{"compound": "Sc₄Pd₂AgIn", "space_group": "R-3m", "system": "biaxially strained by -0.5% in the (11-20) plane", "method": "r2SCAN", "electronic density of states near the Fermi level (within about 0.2 eV) [states/eV per atom]": 0.627, "E(ε) − E(0) [meV atom⁻¹]": 0.499, "mean in-plane stress σ∥ (positive = tensile) [GPa]": -0.733}
{"compound": "La2Ni4GaAl3", "space_group": "P-4m2", "system": "on the lattice of La2Pt4GaAl3", "method": "AM05", "electronic density of states near the Fermi level (within about 0.2 eV) [states/eV per atom]": 0.959}
{"compound": "CaAu₄As₂", "space_group": "R-3m", "method": "PBEsol", "electronic density of states near the Fermi level (within about 0.2 eV) [states/eV per atom]": 0.183}
{"compound": "Ga₂B₂As₃Sb", "space_group": "P3m1", "system": "biaxially strained by +1% in the (10-10) plane", "method": "LDA", "electronic density of states near the Fermi level (within about 0.2 eV) [states/eV per atom]": 0.185}
{"compound": "CoNi₃", "space_group": "I4/mmm", "method": "r²SCAN-L", "electronic density of states near the Fermi level (within about 0.2 eV) [states/eV per atom]": 1.203, "spin polarisation of the electronic states near the Fermi level [%]": -74.55, "max. atomic spin moment ms [μB]": 1.760, "measured": "CoNi3 (Fm-3m): ordered moment = 1.9 μB (for Co, neutron diffraction)"}
{"compound": "Ta5Mn4Ni", "space_group": "P4/mmm", "system": "at 16 GPa", "method": "WC", "electronic density of states near the Fermi level (within about 0.2 eV) [states/eV per atom]": 0.561}
{"compound": "SnTaMoS₆", "space_group": "P3m1", "system": "pressure: 1.5 GPa", "method": "rev-vdW-DF2", "electronic density of states near the Fermi level (within about 0.2 eV) [states/eV per atom]": 0.336}
{"compound": "Bi₃S₄", "space_group": "R-3m", "method": "LDA", "electronic density of states near the Fermi level (within about 0.2 eV) [states/eV per atom]": 0.361, "elastic stiffness c11 [GPa]": 73.13, "elastic stiffness c12 [GPa]": 71.01, "elastic stiffness c13 [GPa]": 37.07, "elastic stiffness c33 [GPa]": 47.69, "elastic stiffness c44 [GPa]": 28.09}
{"compound": "SnV2S5Te", "space_group": "P3m1", "method": "r²SCAN+D3(BJ)", "electronic density of states near the Fermi level (within about 0.2 eV) [states/eV per atom]": 0.124, "spin polarisation of the electronic states near the Fermi level [%]": 84.69, "max. atomic spin moment ms [μB]": 1.261}
{"compound": "Sc2AsTe", "space_group": "R-3m", "system": "+3% uniaxial strain along [11-20]", "method": "PBEsol", "electronic density of states near the Fermi level (within about 0.2 eV) [states/eV per atom]": 0.478, "average vF [10⁵ m/s]": 4.601, "E(ε) − E(0) [meV atom⁻¹]": 6.453, "uniaxial stress (tension positive) [GPa]": 3.081}
{"compound": "Cr4Zn2CN", "space_group": "P-3m1", "method": "BLYP", "electronic density of states near the Fermi level (within about 0.2 eV) [states/eV per atom]": 0.793}
{"compound": "MoW₂Se₃Te₃", "space_group": "P3m1", "system": "pressure: 3 GPa", "method": "r²SCAN-L", "electronic density of states near the Fermi level (within about 0.2 eV) [states/eV per atom]": 0.358}
{"compound": "Zr₅Te₄", "space_group": "I4/m", "system": "uniaxially strained by +2% along [100]", "method": "MS-PBEl", "electronic density of states near the Fermi level (within about 0.2 eV) [states/eV per atom]": 0.614}
{"compound": "cubic perovskite SrFeO₃", "space_group": "Pm-3m", "system": "biaxially strained by +1% in the (111) plane", "method": "optPBE-vdW", "electronic density of states near the Fermi level (within about 0.2 eV) [states/eV per atom]": 0.241, "spin polarisation of the electronic states near the Fermi level [%]": -30.68, "max. atomic spin moment ms [μB]": 2.811, "measured": "unstrained SrFeO3 (cubic perovskite, Pm-3m): ordered moment = 2.7 μB (for Fe, spiral order, near-stoichiometric oxygen)"}
{"compound": "Ti₃Sn", "space_group": "Pm-3m", "system": "+3.38% shear deformation between [110] and [001]", "method": "HISS", "electronic density of states near the Fermi level (within about 0.2 eV) [states/eV per atom]": 0.778, "E(ε) − E(0) [meV atom⁻¹]": 6.177, "stress in shear [GPa]": 3.562}
{"compound": "Mg₆SnAl", "space_group": "P4/mmm", "system": "biaxially strained by +1% in the (100) plane", "method": "HSE06", "electronic density of states near the Fermi level (within about 0.2 eV) [states/eV per atom]": 0.348}